DFT results

Within HSE06 hybrid DFT, pyrochlore lanthanum dititanate (Fd-3m, No. 227) is found to have a computed energy gap of 4.47 eV. Measurements on La2Ti2O7 (monoclinic perovskite, P21) find a band gap of 3.8 eV.